{"compound": "As1 Fe1 P3", "space_group": "#15", "method": "r²SCAN+rVV10", "magnetic moment [μB per atom]": 0.0}
{"compound": "B1 I2 Sc2", "space_group": "#166", "method": "optB86b-vdW", "magnetic moment [μB per atom]": 0.0}
{"compound": "Co2 V1 Zn1", "space_group": "#225", "method": "r²SCAN", "magnetic moment [μB per atom]": 0.0}
{"compound": "CsZr2AsTe2", "space_group": "P-3m1", "method": "r²SCAN", "magnetic moment [μB per atom]": 0.0}
{"compound": "I1 Te3", "space_group": "#166", "method": "rev-vdW-DF2", "magnetic moment [μB per atom]": 0.0}
{"compound": "Sn1 Th3", "space_group": "#221", "method": "PBE", "magnetic moment [μB per atom]": 0.0}
{"compound": "Ca1 F6 Ru1", "space_group": "#148", "method": "r²SCAN", "remark": "the magnetic order is undecided", "magnetic moment [μB per atom]": 0.2}
{"compound": "Ru2 Th1 Y1", "space_group": "#221", "method": "r²SCAN+rVV10", "magnetic moment [μB per atom]": 0.0}
{"compound": "B6 O12 Rb2 Th1", "space_group": "#148", "method": "r²SCAN+rVV10", "magnetic moment [μB per atom]": 0.0}
{"compound": "1T-vanadium(IV) sulfide", "space_group": "#164", "method": "PBE", "magnetic moment [μB per atom]": 0.0}
{"compound": "Cs1 In1 O6 Zr2", "space_group": "#71", "method": "r²SCAN+rVV10", "magnetic moment [μB per atom]": 0.0}
{"compound": "Ba1 Ca1 H6 Li2", "space_group": "#123", "method": "r²SCAN", "magnetic moment [μB per atom]": 0.0}
{"compound": "Ba1 Mg1 Si1", "space_group": "#129", "method": "PBE", "magnetic moment [μB per atom]": 0.0}
{"compound": "C15 Laves phase CeRh2", "method": "PBE", "magnetic moment [μB per atom]": 0.0}
{"compound": "I2 La3 Pt1 Te1", "space_group": "#160", "method": "optB86b-vdW", "magnetic moment [μB per atom]": 0.0}
{"compound": "As3 Pa2 Rb1", "space_group": "#164", "method": "PBE", "magnetic moment [μB per atom]": 0.0}
{"compound": "ilmenite TiSnO3", "method": "vdW-DF-cx", "magnetic moment [μB per atom]": 0.0}
{"compound": "NiZnSb", "space_group": "F-43m", "method": "PBE", "magnetic moment [μB per atom]": 0.0}
{"compound": "Hg1 I1 Sr1", "space_group": "#166", "method": "r²SCAN", "magnetic moment [μB per atom]": 0.0}
{"compound": "C2 K1", "space_group": "#194", "method": "r²SCAN+rVV10", "magnetic moment [μB per atom]": 0.0}
{"compound": "As1 S1 Sr1 Y1", "space_group": "#160", "method": "r²SCAN", "magnetic moment [μB per atom]": 0.0}
{"compound": "WReGa", "space_group": "P4/nmm", "method": "r²SCAN", "magnetic moment [μB per atom]": 0.0}
{"compound": "Au1 Ba2 I1 O2", "space_group": "#12", "method": "r²SCAN+rVV10", "magnetic moment [μB per atom]": 0.0}
{"compound": "Ga2 S8 Sn2 Zn1", "space_group": "#81", "method": "r²SCAN+rVV10", "magnetic moment [μB per atom]": 0.0}